Computed values

unsupported (111) nanosheet comprising 5 cationic layers of orthorhombic Pca21-ZrO₂, P ∥ c, 1 H₂O(ads) per face and 1 H⁺ transferred (+ face → − face) per 46 Å² cell
functional: r²SCAN+rVV10
remark: not checked against measurements
surface stress σs parallel to the 7.17 Å side of the cell (+ tensile, − compressive): 4.21 N/m
surface stress component perpendicular to the 7.17 Å axis (positive in tension): 2.50 N/m
magnitude of the surface shear stress along the 7.17 Å cell edge: 0.58 N/m